First-principles data

We ran DFT-r2SCAN on tetragonal SnZn3Nd (I4mm, tetragonal) and found that its shear modulus is 40.5 GPa and its modulus of elasticity in tension is 103 GPa.
We ran DFT-r2SCAN on trigonal Ga6ON5 (P3m1, trigonal) and found that its shear modulus is 82 GPa and its modulus of elasticity in tension is 212 GPa.
We ran DFT-r2SCAN on tetragonal InAsS4 (I-4, tetragonal) and found that its shear modulus is 11 GPa and its modulus of elasticity in tension is 27 GPa.
We ran DFT-r2SCAN on hexagonal Al3WTiHf2 (P6mm, hexagonal) and found that its shear modulus is 101 GPa and its modulus of elasticity in tension is 247 GPa.
When cubic TiK2TeO6 (Fm-3m, cubic) is calculated with DFT-r2SCAN, the shear modulus is 124 GPa and the modulus of elasticity in tension is 301 GPa.
When CaScRuH6 (F-43m) is calculated with DFT-r2SCAN, the shear modulus is 36 GPa and the modulus of elasticity in tension is 93 GPa.
We ran DFT-r2SCAN on cubic KTeO3 (Fm-3m, cubic) and found that its shear modulus is 88 GPa and its modulus of elasticity in tension is 220 GPa.
When hexagonal GaCo2Cu3O6 (P63/mcm, hexagonal) is calculated with r²SCAN+U, the shear modulus is 70 GPa and the modulus of elasticity in tension is 188 GPa.
When Cr2O3 (Pbcn) is calculated with r²SCAN+U, the shear modulus is 127 GPa and the modulus of elasticity in tension is 323 GPa. In experiments on Cr2O3 (R-3c), the Young's modulus is 276 GPa (possibly elevated). In experiments on Cr2O3 (α-alumina structure, R-3c), the shear modulus is 130 GPa (polycrystal, 300 K).
When Hf4Ta3Mo4Os (R3m) is calculated with DFT-r2SCAN, the shear modulus is 75 GPa and the modulus of elasticity in tension is 200 GPa.
When DyCu2Si2 (I4/mmm) is calculated with DFT-r2SCAN, the shear modulus is 80 GPa and the modulus of elasticity in tension is 199 GPa.
When La4NdRu4As2P2O6 (I4/mmm) is calculated with DFT-r2SCAN, the shear modulus is 44 GPa and the modulus of elasticity in tension is 113 GPa.
We ran DFT-r2SCAN on orthorhombic V2TiB4 (Immm, orthorhombic) and found that its shear modulus is 252 GPa and its modulus of elasticity in tension is 580 GPa.
When Na4Ga3Ti3O12Cl (P-43n) is calculated with DFT-r2SCAN, the shear modulus is 18 GPa and the modulus of elasticity in tension is 48 GPa.
When orthorhombic Cu3MnMg2Sb3 (Imm2, orthorhombic) is calculated with DFT-r2SCAN, the shear modulus is 43 GPa and the modulus of elasticity in tension is 109 GPa.
When Sr4Al7Si16 (P-43n) is calculated with DFT-r2SCAN, the shear modulus is 39 GPa and the modulus of elasticity in tension is 100 GPa.
When PtAl3O6H2 (P-3m1) is calculated with DFT-r2SCAN, the shear modulus is 93 GPa and the modulus of elasticity in tension is 246 GPa.
We ran r²SCAN+rVV10 on rhombohedral Sn7Hf3Pb10O30 (R3, rhombohedral) and found that its shear modulus is 28 GPa and its modulus of elasticity in tension is 70 GPa.
We ran r²SCAN+rVV10 on tetragonal SnGa2CdAs4 (I-42m, tetragonal) and found that its shear modulus is 34 GPa and its modulus of elasticity in tension is 87 GPa.
When trigonal TiMn2O6 (P-31m, trigonal) is calculated with r²SCAN+U, the shear modulus is 138 GPa and the modulus of elasticity in tension is 348 GPa.
When tetragonal In2TlKTeSe3 (P4/mbm, tetragonal) is calculated with r²SCAN+rVV10, the shear modulus is 16 GPa and the modulus of elasticity in tension is 40 GPa.
When TaWN (P4/nmm) is calculated with DFT-r2SCAN, the shear modulus is 192 GPa and the modulus of elasticity in tension is 485 GPa.
When monoclinic Sn2OIF (P21/m, monoclinic) is calculated with DFT-r2SCAN, the shear modulus is 14 GPa and the modulus of elasticity in tension is 34 GPa.
We ran DFT-r2SCAN on Mg7Cd3Se2S8 (P3m1) and found that its shear modulus is 19 GPa and its modulus of elasticity in tension is 50 GPa.
When AgCuRh2O4 (R-3m) is calculated with r²SCAN+U, the shear modulus is 42 GPa and the modulus of elasticity in tension is 116 GPa.
We ran DFT-r2SCAN on Ba2Ni3N2 (Cmce) and found that its shear modulus is 27 GPa and its modulus of elasticity in tension is 74 GPa.
We ran r²SCAN+rVV10 on cubic BaKAs (F-43m, cubic) and found that its shear modulus is 12 GPa and its modulus of elasticity in tension is 30 GPa.
When Y5Th3B20 (P1) is calculated with DFT-r2SCAN, the shear modulus is 111 GPa and the modulus of elasticity in tension is 264 GPa.
When hexagonal PdNd2Si3 (P6/mmm, hexagonal) is calculated with DFT-r2SCAN, the shear modulus is 67 GPa and the modulus of elasticity in tension is 166 GPa.
When orthorhombic AuKS (Cmcm, orthorhombic) is calculated with r²SCAN+rVV10, the shear modulus is 11 GPa and the modulus of elasticity in tension is 27 GPa.
When orthorhombic CoO2 (Pnnm, orthorhombic) is calculated with r²SCAN+U, the shear modulus is 152 GPa and the modulus of elasticity in tension is 378 GPa.
We ran r²SCAN+rVV10 on PtZr2Se6 (P-31m) and found that its shear modulus is 12 GPa and its modulus of elasticity in tension is 33 GPa.